Ba2PbSnO6 (P4/mmm), +1% uniaxial strain along [110], other dimensions held by PET-OMAD-S (machine-learned potential) => energy relative to the unstrained cell 1.096 meV/atom, uniaxial stress, positive in tension 2.306 GPa
AgMg2GaSe4 (Pmn21), +3.6% biaxial strain in the (010) plane, other dimensions held by CHGNet 0.3.0 (machine-learned potential) => energy relative to the unstrained cell 22.37 meV/atom, mean in-plane stress, positive in tension 3.603 GPa
Ge2SiN4 (I-42d), -1% biaxial strain in the (001) plane by DFT-PBE => energy relative to the unstrained cell 1.996 meV/atom, mean in-plane stress, positive in tension -2.758 GPa
FePtNi (P3m1), +2% biaxial strain in the (0001) plane by EAM (force field) => energy relative to the unstrained cell 9.179 meV/atom, mean in-plane stress, positive in tension 5.844 GPa
WMoS2Se2 (P-6m2), -0.75% uniaxial strain along [1-100] by PET-MAD-S 1.6+D3(BJ) (machine-learned potential) => energy relative to the unstrained cell 0.588 meV/atom, uniaxial stress, positive in tension -1.443 GPa
TaWS2Se2 (P3m1), +2.4% uniaxial strain along [1-100] by PBE+D3(BJ) => energy relative to the unstrained cell 5.986 meV/atom, uniaxial stress, positive in tension 4.216 GPa
Ge2Sb2Te5 (Cm), +2% biaxial strain in the (001) plane by SevenNet-l3i5 (machine-learned potential) => energy relative to the unstrained cell 5.404 meV/atom, mean in-plane stress, positive in tension 1.306 GPa
Ti2Pt2SiGe (P-4m2), -0.8% biaxial strain in the (001) plane by PET-OMat-S (machine-learned potential) => energy relative to the unstrained cell 1.331 meV/atom, mean in-plane stress, positive in tension -1.532 GPa
chalcopyrite CdGeAs2, +1.5% biaxial strain in the (001) plane by MACE-MPA-0 (machine-learned potential) => energy relative to the unstrained cell 2.288 meV/atom, mean in-plane stress, positive in tension 0.924 GPa
Pt5InAs (P4/mmm), +2% biaxial strain in the (100) plane by MACE-MPA-0 (machine-learned potential) => energy relative to the unstrained cell 7.030 meV/atom, mean in-plane stress, positive in tension 3.199 GPa
MnFeCo6 (P4/mmm), +0.8% biaxial strain in the (110) plane by SevenNet-0 (machine-learned potential) => energy relative to the unstrained cell 1.189 meV/atom, mean in-plane stress, positive in tension 2.180 GPa
thiospinel CuIr2S4 (Fd-3m), -3% biaxial strain in the (001) plane by DFT-PBE => energy relative to the unstrained cell 18.18 meV/atom, mean in-plane stress, positive in tension -5.608 GPa
SnSi3C4 (P3m1), +3% biaxial strain in the (0001) plane by PET-OMAD-S (machine-learned potential) => energy relative to the unstrained cell 28.60 meV/atom, mean in-plane stress, positive in tension 12.24 GPa
CsPbBr2Cl (P4/mmm), +1.6% biaxial strain in the (100) plane, other dimensions held by SevenNet-0+D3(BJ) (machine-learned potential) => energy relative to the unstrained cell 3.568 meV/atom, mean in-plane stress, positive in tension 0.859 GPa
Hg2STe (P3m1), +2% biaxial strain in the (0001) plane by DFT-PBEsol => energy relative to the unstrained cell 5.151 meV/atom, mean in-plane stress, positive in tension 1.486 GPa
SnSiGe2 (R3m), +1% biaxial strain in the (10-10) plane by PET-OMAD-S (machine-learned potential) => energy relative to the unstrained cell 1.697 meV/atom, mean in-plane stress, positive in tension 1.085 GPa
W2MoN3 (P3m1), +1% biaxial strain in the (0001) plane by PET-MAD-S 1.6 (machine-learned potential) => energy relative to the unstrained cell 1.909 meV/atom, mean in-plane stress, positive in tension 2.747 GPa
Mg2GaAl3O8 (Cm), -0.75% uniaxial strain along [010] by DFT-PBEsol => energy relative to the unstrained cell 0.314 meV/atom, uniaxial stress, positive in tension -1.182 GPa
GeSe2, atomically thin sheet, +3.2% biaxial strain in its plane by CHGNet 0.3.0 (machine-learned potential) => energy relative to the unstrained cell 4.748 meV/atom, mean in-plane stress, positive in tension 0.471 N/m
AlVC2 (P3m1), +2% uniaxial strain along [0001] by PET-OMat-S (machine-learned potential) => energy relative to the unstrained cell 2.794 meV/atom, uniaxial stress, positive in tension 4.182 GPa
GeSiN2O (P21), +1.2% biaxial strain in the (001) plane by PET-OMat-S (machine-learned potential) => energy relative to the unstrained cell 3.127 meV/atom, mean in-plane stress, positive in tension 3.121 GPa
Sr2HfTiO6 (I4/m), +0.8% biaxial strain in the (110) plane by PET-MAD-S 1.6 (machine-learned potential) => energy relative to the unstrained cell 1.889 meV/atom, mean in-plane stress, positive in tension 2.917 GPa
SrPbTi2O6 (P4/mmm), +2.4% biaxial strain in the (001) plane by DFT-PBE => energy relative to the unstrained cell 13.37 meV/atom, mean in-plane stress, positive in tension 6.925 GPa
Ba2NbZrO6 (P4/mmm), -4.5% biaxial strain in the (100) plane, other dimensions held by DFT-PBEsol (remark: doubtful) => energy relative to the unstrained cell 90.14 meV/atom
BiAlO3 (R3m), -2.4% biaxial strain in the (0001) plane by revTPSS => energy relative to the unstrained cell 16.96 meV/atom, mean in-plane stress, positive in tension -10.46 GPa
elpasolite K2NaAlF6, +1% biaxial strain in the (111) plane by PET-MAD-S 1.6 (machine-learned potential) => energy relative to the unstrained cell 0.750 meV/atom, mean in-plane stress, positive in tension 0.920 GPa
BaPbSr2Hf4O12 (I4/mmm), +1% biaxial strain in the (001) plane by DFT-PBE => energy relative to the unstrained cell 2.928 meV/atom, mean in-plane stress, positive in tension 3.471 GPa
Nb2S2TeSe (R3m), +1.5% biaxial strain in the (0001) plane by rev-vdW-DF2 (remark: doubtful: it includes the strain energy of another functional's geometry) => energy relative to the unstrained cell -2.853 meV/atom
Cd3Br4Cl2 (P-1), -1.2% biaxial strain in the (100) plane by MACE-MPA-0+D3(BJ) (machine-learned potential) => energy relative to the unstrained cell 1.460 meV/atom, mean in-plane stress, positive in tension -0.723 GPa
SrCaC2O6 (Pmc21), +2.25% biaxial strain in the (001) plane by DFT (r2SCAN) => energy relative to the unstrained cell 3.745 meV/atom, mean in-plane stress, positive in tension 2.346 GPa
In3AlSb2As2 (C2), +1.6% biaxial strain in the (100) plane, other dimensions held by MACE-MPA-0+D3(BJ) (machine-learned potential) => energy relative to the unstrained cell 5.183 meV/atom, mean in-plane stress, positive in tension 1.671 GPa
LiInO2 (I41/amd), +1% uniaxial strain along [001] by PET-OMAD-S (machine-learned potential) => energy relative to the unstrained cell 0.283 meV/atom, uniaxial stress, positive in tension 0.766 GPa